| crystal | symmetry | system | functional | remark | result |
|---|---|---|---|---|---|
| bixbyite In<sub>2</sub>O<sub>3</sub> | - | nitrogen substituting for oxygen, spin magnetic moments of 2 and 1 μB in charge states +3 and +2, respectively | hybrid DFT (HSE06) | such values missed their lab check | relaxation energy in charge state +3, from the equilibrium geometry of charge state +2 1.28 eV; Huang–Rhys S of the final charge state +3 after a vertical transition at the geometry of charge state +2 43; effective vibrational energy ħΩ of the charge +3 state along the +3/+2 configuration coordinate 26 meV; effective vibrational energy ħΩ of the charge +2 state along the +3/+2 configuration coordinate 28 meV |
| amorphous InGaZnO<sub>4</sub> with a surface OH density of 6.9 nm⁻² | - | band of the bend of OH bonded to Ga (mixed with the bend of OH bonded to Ga and Hf; the lower in wavenumber of 2 such; one mode per cell) at the reacting site after the step O-HfCl3* + H2O → O-HfCl2(OH)* + HCl (earlier: HfCl4 binds at O-H and loses Cl as HCl), supercell cross-section 1.2 nm² | rev-vdW-DF2 | not checked against measurements; one small patch, and a learned potential made the glass; other bonds also changed, which the equation doesn't show; the product may have lower forms | IR intensity per cell with the field normal to the surface 0.1 km/mol |
| the aqueous conversion of [V(C2H4O2)(OH)(H2O)4]²⁺ (octahedral, triplet, ligand bound by 1 carboxyl O, protonated at carboxyl O) to [V(C2H3O2)(H2O)6]²⁺ (capped trigonal prismatic, triplet, ligand bound by 1 carboxyl O) | - | balanced by liquid water; ligand, in any protonation state: acetate | ωB97M-V/SMD//B3LYP-D4 with no outer waters | not checked against measurements | ΔG°(25 °C) 37.6 kJ/mol |
| β-Si<sub>3</sub>N<sub>4</sub> | - | defect pair of oxygen at an interstitial site and oxygen at an interstitial site, net magnetization 0 μB (q = 0), 1 μB (q = -1), metastable geometry for q = -1 | DFT (r2SCAN) | a lower electronic state was found; such values missed their lab check | relaxation energy in charge state 0, from the equilibrium geometry of charge state -1 1.16 eV; Huang–Rhys S of the final charge state 0 after a vertical transition at the geometry of charge state -1 27; effective vibrational energy ħΩ of the charge 0 state along the 0/-1 configuration coordinate 37 meV; relaxation energy in charge state -1, from the equilibrium geometry of charge state 0 1.30 eV; Huang–Rhys S of the final charge state -1 after a vertical transition at the geometry of charge state 0 30; effective vibrational energy ħΩ of the charge -1 state along the 0/-1 configuration coordinate 38 meV |
| a-In-Zn-O (cation ratio In:Zn = 1:5) | - | Zn atom (bonded to 4 O; 2.54 Å from the defect) at an O vacancy with one H 2.2 Å away (charge -1; as H on metal; the missing O was bonded to 4 Zn; the metals nearest to the vacant site are Zn at 1.6 Å, Zn at 1.6 Å, Zn at 1.9 Å, Zn at 2.3 Å and Zn at 3.4 Å) | DFT (r2SCAN) | such values missed their lab check; a learned potential made the glass; it may ionize in a larger cell; metals trap two of the electrons, and in HSE06 such forms are almost never as stable as charge +1 | nuclear quadrupole coupling constant C_Q of ⁶⁷Zn 23.8 MHz; quadrupolar asymmetry 0.54 |
| interstitial H in amorphous In-Mg-O with an In/Mg atomic ratio of 5/1 | - | charge state -1, H forms a hydroxyl on an O with one Mg (2.10 Å) and two In neighbours (2.16, 2.37 Å), nearest other O 1.71 Å from H | DFT (r2SCAN) | a learned potential made the glass; this method's wavenumbers just missed their lab check | O-H stretching frequency in the harmonic approximation 3136 1/cm; bond length d(O-H) 0.995 Å; Bader atomic charge of H 0.61 e |
| gas-phase oxidative-addition pathway from IrCl(CO)<sub>2</sub> + CH<sub>4</sub> to IrH(CH<sub>3</sub>)Cl(CO)<sub>2</sub> | - | - | ωB97X-D3(BJ) | - | molar activation entropy from infinitely separated reactants along the singlet reaction path at 1 bar and 298 K -137.4 J/(mol K); ZPE contribution to ΔH‡ relative to the separated reactants on the singlet surface -2.5 kJ/mol |
| amorphous mixed oxide of indium, gallium and zinc in the atomic proportions 1:1:2 | - | O atom (bonded to 2 In and 2 Zn; to 2 In and 1 Zn without the defect; 2.75 Å from the defect) at an O vacancy holding two H (charge 0; as two H on metals; the missing O was bonded to 1 In, 1 Ga and 2 Zn; nearest metals In at 2.1 Å, Zn at 2.1 Å, Zn at 2.1 Å, Ga at 2.5 Å and Zn at 3.4 Å) | DFT (r2SCAN) | such values missed their lab check; a learned potential made the glass | ¹⁷O NMR quadrupolar coupling parameter C_Q 3.49 MHz; quadrupolar asymmetry 0.32 |
| 4H-SiC | P6<sub>3</sub>mc, hexagonal | defect pair of chlorine substituting for carbon and vanadium substituting for silicon, 4H polytype, charge +2, spin 1, on the quasi-cubic site of C and the quasi-cubic site of Si, about C3v symmetry, nucleus: Si with 4 C at 1.85 to 1.93 Å, 2.68 Å from the atom with the most spin, mean of 3 alike | PBEsol on HSE06 geometries | the isotropic part lacks core polarization | ²⁹Si Fermi contact term -19.7 MHz; ²⁹Si dipolar hyperfine coupling T (A∥ = a<sub>iso</sub> + 2T) -0.81 MHz |
| a single Sb adatom at a close-packed step of Ta(110) | - | - | transition-state theory on RPBE with PBEsol's prefactor | the same calculation in r2SCAN+rVV10 missed its lab check on barriers | hopping rate per path along the step edge, at its foot, at 25 °C 590 s⁻¹; hopping rate per path along the step edge, at its foot, at 100 °C 50000 s⁻¹; hopping rate per path along the step edge, at its foot, at 250 °C 8e+06 s⁻¹; hopping rate per path along the step edge, at its foot, at 400 °C 1.3e+08 s⁻¹ |
| bare Rh(111) | - | surface Rh atom (bonded to 9 Rh, and to Ti of the adsorbate; 0.1 Å above the adsorbate-free surface's top heavy atom) beside reacted TiI4 (split into I3Ti (on Rh) and I (on Rh)), coverage 1.01 per nm² | RPBE ΔSCF on r2SCAN+rVV10 geometries | its lab check passed, but had no case like this; other products may be lower | Rh 3d5/2 binding energy (referenced to the Fermi level, calibrated to one measured line) 307.10 eV; rhodium 3d5/2 core-electron binding energy shift (ΔCEBE) from the same level in the substrate -0.12 eV |
| Cr adatom at a close-packed Ag(100) step | - | - | transition-state theory on PBEsol with r2SCAN+rVV10's prefactor | the same calculation in r2SCAN+rVV10 missed its lab check on barriers | Γ<sub>hop</sub> per path on the terrace at 25 °C 4000 s⁻¹; Γ<sub>hop</sub> per path on the terrace at 100 °C 250000 s⁻¹; Γ<sub>hop</sub> per path on the terrace at 250 °C 2.7e+07 s⁻¹; Γ<sub>hop</sub> per path on the terrace at 400 °C 3.7e+08 s⁻¹ |
| OH-terminated α-cristobalite SiO<sub>2</sub>(101) with 4.9 single Si-OH groups per nm² | - | band of the Si-O stretch of OH bonded to Si (mixed with the bend of OH bonded to Si; motion of the slab's own bonds; the lower in wavenumber of 2 such; 2 modes per cell) at the reacting site before the step O-H* + Ir(MeCp)(chd) → O-Ir(chd)* + MeCpH (chd = 1,3-cyclohexadiene), supercell cross-section 1.6 nm² | r2SCAN+rVV10 | such values missed their lab check in r2SCAN+rVV10 | harmonic vibrational frequency (intensity-weighted average) 905 1/cm |
| cubic BN | - | manganese substituting for boron, net magnetization 3 μB (q = +1), 4 μB (q = 0), metastable geometry for q = +1 | DFT (r2SCAN) | - | mass-weighted atomic displacement between the relaxed +1 and 0 charge states 0.94 amu^½ Å; largest atom displacement on changing charge state, +1/0 0.10 Å |
| [Cd(C<sub>4</sub>H<sub>5</sub>O<sub>6</sub>)(H<sub>2</sub>O)<sub>6</sub>]⁺(aq) | - | capped trigonal prismatic, singlet, ligand bound by 1 carboxyl O, protonated at alcohol O ×2 and carboxyl O; ligand, in any protonation state: L-tartrate | ωB97M-V/SMD//B3LYP-D4 with 12 explicit outer waters | - | summed IAO partial charge of the outer waters 0.45 e |
| a-In-Zn-O (cation ratio In:Zn = 5:1) | - | O atom (bonded to 3 In; 3.91 Å from the defect) at interstitial H (charge -1; as a hydroxyl; nearest metals In at 2.7 Å, In at 2.7 Å, In at 2.9 Å, In at 3.3 Å and In at 3.3 Å) | HSE06 on r2SCAN geometries | such values missed their lab check; a learned potential made the glass; metals trap two of the electrons, and in HSE06 such forms are almost never as stable as charge +1; includes a lasting rearrangement of the glass | ¹⁷O NMR quadrupolar coupling parameter C_Q 5.44 MHz |
| the gas-phase oxidative addition Pt(CH2CHCH2)2 + HCl → PtH(CH2CHCH2)2Cl | - | - | transition-state theory with Eckart tunneling on ωB97M-V//ωB97X-D3(BJ) | this method missed its lab check on rates; may be far slower at low pressure | log₁₀[k<sub>∞</sub>(100 °C)/(cm³ molec⁻¹ s⁻¹)] -25.8; log₁₀[k<sub>∞</sub>(200 °C)/(cm³ molec⁻¹ s⁻¹)] -23.1; log₁₀[k<sub>∞</sub>(300 °C)/(cm³ molec⁻¹ s⁻¹)] -21.3; log₁₀[k<sub>∞</sub>(400 °C)/(cm³ molec⁻¹ s⁻¹)] -20.0 |
| P diffusion in the Σ9 symmetric tilt grain boundary of fcc Ir with (221) boundary plane and [1-10] tilt axis | - | - | RPBE | the same calculation in r2SCAN missed its lab check | [1-10] diffusion activation energy, migration plus any defect formation 0.74 eV; [11-4] diffusion activation energy, migration plus any defect formation 2.77 eV; activation energy in the easiest direction minus the bulk value -1.31 eV; effective boundary activation energy with segregation, Q<sub>gb</sub> + E<sub>seg</sub>, minus the bulk activation energy (lowest-Q direction) -3.23 eV |
| V_Ga near the interface of SiO<sub>2</sub> on the polar faces of GaN | - | 1.2 Å inside GaN from its N-polar (000-1) interface with SiO<sub>2</sub> (interface 2), bonded to 4 N | hybrid DFT (HSE06) | one site in one model; a metastable level; the defect moves or rebonds away from this site; includes a wider rearrangement of the stack; not converged with the cell's size; this method missed its lab check; includes rebonding | Franck–Condon (vertical) charge transition level, 0 → -1, above the GaN valence band edge 3.75 eV; lattice relaxation energy following the vertical 0 → -1 transition 1.10 eV; Franck–Condon (vertical) charge transition level, -1 → 0, above the GaN valence band edge 0.55 eV; lattice relaxation energy following the vertical -1 → 0 transition 2.10 eV; ΔQ between the relaxed geometries of charge states 0 and -1 22.8 amu^½ Å |
| a-Ga-Zn-O (cation ratio Ga:Zn = 1:2) | - | O atom (bonded to 3 Zn at 1.83 to 1.97 Å), quenched structure 4, no defects | LAK on r2SCAN geometries | such values missed their lab check; a learned potential made the glass | ¹⁷O NMR quadrupolar coupling parameter C_Q 4.84 MHz |
| GaN | - | rhodium at an interstitial site, charge +3, atom: Rh with 6 N at 2.15 to 2.21 Å and 6 Ga at 2.32 to 2.76 Å, part of the defect | HSE06 ΔSCF on r2SCAN geometries | such values missed their lab check, which had only other elements | Rh 3d binding energy minus that of interstitial rhodium in charge state -1 5.99 eV |
| B(CH<sub>2</sub>)(CH<sub>3</sub>)<sub>2</sub> + OH abstraction channel of the gas-phase O + B(CH<sub>3</sub>)<sub>3</sub> reaction | - | - | ωB97M-V//ωB97X-D3(BJ) | this method missed its lab check on activation energies | Δ‡H at 298 K (triplet PES, referenced to separated reactants) 11.7 kJ/mol |
| Si-Si bond cleavage in SiH(SiH<sub>3</sub>)<sub>2</sub>-SiH<sub>3</sub> (a cluster model of silicon) by HF<sub>2</sub>⁻ in aqueous solution | - | 2 additional explicit water molecules, 1 M etchant, associative mechanism | LC-ωPBE-D3(BJ)/SMD//B3LYP-D4 | this method missed its lab check; the change with temperature is unreliable | log10(k<sub>Eyring</sub>/s⁻¹) per bond at 80 °C with 1 mol/L etchant -6.2 |
| Al<sub>3</sub>Sc | Pm-3m, cubic | L1_2 structure, uniaxial tension along [221], all other stress components relaxed | DFT (r2SCAN) | - | length of the most stretched Al–Sc bond at 0% tensile strain 2.887 Å; length of the most stretched Al–Sc bond at 1% tensile strain 2.912 Å; length of the most stretched Al–Sc bond at 2.5% tensile strain 2.951 Å; length of the most stretched Al–Sc bond at 5% tensile strain 3.016 Å; length of the most stretched Al–Sc bond at 7.5% tensile strain 3.087 Å; length of the most stretched Al–Sc bond at 10% tensile strain 3.168 Å |
| amorphous In-Ga-Zn oxide (In:Ga:Zn = 2:1:3) | - | Ga atom (bonded to 4 O; 3.21 Å from the defect) at an O vacancy (charge +2; the missing O was bonded to 1 Ga and 3 Zn; nearest metals Zn at 2.2 Å, Ga at 2.2 Å, Zn at 2.2 Å, Zn at 2.6 Å and Ga at 3.2 Å) | LAK on r2SCAN geometries | such values missed their lab check; a learned potential made the glass; includes a lasting rearrangement of the glass; the sign means little, as η is near 1 | ⁷¹Ga NMR quadrupolar coupling parameter C_Q -8.9 MHz |
| wurtzite GaN with 16.7% Sr and 16.7% Ge on the cation sublattice | - | 0 GPa, one Ga<sub>32</sub>Sr<sub>8</sub>Ge<sub>8</sub>N<sub>48</sub> quasirandom supercell, lowest of the unconstrained ferroelectric switching paths found, 48 formula units | r2SCAN+rVV10 | not checked against measurements | switching barrier E<sub>b</sub> 73.8 meV per formula unit |
| reaction Hf(CpH)(NH2)Cl* → Hf(CpH)Cl* + NH2* on Hf/N-terminated HfN(100) | - | - | harmonic transition-state theory on optB88-vdW//rev-vdW-DF2 | the same calculation in rev-vdW-DF2 missed its lab check on barriers | decadic logarithm of the forward rate coefficient in s⁻¹ at 200 °C 0.8; decadic logarithm of the forward rate coefficient in s⁻¹ at 300 °C 2.9; decadic logarithm of the forward rate coefficient in s⁻¹ at 400 °C 4.3; log10 of the reverse rate constant in s⁻¹ at 300 °C, per site at unit coverages 10.3 |
| bare C54-TiSi2(001) | - | N atom (in C9H17N2Zr; bonded to 2 C and Zr) of reacted ZrCp(NMe2)3 (split into C9H17N2Zr (on Si and Ti) and C2H6N (on Ti)), coverage 0.64 per nm² | PBEsol ΔSCF on r2SCAN+rVV10 geometries | not checked against measurements; the thin slab distorts; the surface is metastable, as it has a lower form; other products may be lower | core-level N 1s binding-energy shift (relative to N bonded to 2 C and Zr in gaseous ZrCp(NMe2)3, a mean over 3 such atoms, after adding the adsorbate-free surface's work function) -1.12 eV |
| reaction Co(iPr-dad)2* → Co(CH3CH(CH3)NCHCNCH(CH3)CH3)(iPr-dad)* + H* on Co/Si-terminated CoSi(100) precovered with 10.2 H per nm² | - | 1.56 nm² cell, iPr-dad: 1,4-diisopropyl-1,4-diazabutadiene | optB88-vdW//rev-vdW-DF2 | the same calculation in rev-vdW-DF2 missed its lab check on clean surfaces' barriers; it binds differently on the clean surface | transition-state energy relative to that on the clean surface, both referenced to the gas phase 1.55 eV |
| zinc-blende BP | F-43m | interstitial Co, charge +1, 2 unpaired electrons, no free-carrier scattering, 1e20 defects/cm³ | HSE06 (partly with r2SCAN force constants) + T-matrix and Boltzmann transport | the same calculation in r2SCAN missed its lab check on dopants that give free carriers; leaves out scattering by the defect's spin or reorientation; from a small supercell, whose images affect the defect strongly | mean defect-induced phonon scattering rate at 1.5 THz 0.15 ns⁻¹; mean defect-induced phonon scattering rate at 2 THz 0.51 ns⁻¹; mean defect-induced phonon scattering rate at 3 THz 3.6 ns⁻¹; mean defect-induced phonon scattering rate at 4 THz 21 ns⁻¹; mean defect-induced phonon scattering rate at 6 THz 240 ns⁻¹; mean defect-induced phonon scattering rate at 8 THz 75 ns⁻¹ |
| gas-phase dissociation Hf(vinyl)(NMe2)3 → Hf(NMe2)3 + C2H3 | - | - | B2GP-PLYP-D3(BJ)//ωB97X-D3(BJ) | not checked against measurements | bond dissociation energy at 0 K 3.95 eV |
| a-In-Ga-O (cation ratio In:Ga = 1:1) | - | O atom (bonded to 1 In and 2 Ga; 2.79 Å from the defect) at an O vacancy holding one H (charge -1; as H on metal; the missing O was bonded to 3 In and 1 Ga; nearest metals Ga at 1.5 Å, In at 2.4 Å, In at 2.4 Å, In at 2.5 Å and Ga at 3.6 Å) | LAK on r2SCAN geometries | such values missed their lab check; a learned potential made the glass; it may ionize in a larger cell; metals trap two of the electrons, and in HSE06 such forms are almost never as stable as charge +1 | ¹⁷O NMR quadrupolar coupling parameter C_Q 5.09 MHz |